Calculated properties

Task: estimate the r2SCAN-L result for Hf8Rh2AgAu [I4/mmm] (-3% biaxial strain in the (110) plane).
Answer: volume 19.0 Å³ per atom